Computed values

At the r2SCAN+rVV10 level, the reaction SnH4(g) → SnH3* + H* (dissociative adsorption) at two bonded surface atoms (bare Ge and bare Ge) on otherwise H-covered Ge(110) (1.36 nm² cell) shows a Sn-Ge bond length of the newly formed bond in the product of 2.63 angstrom and a H-Ge bond length of the newly formed bond in the product of 1.54 angstrom.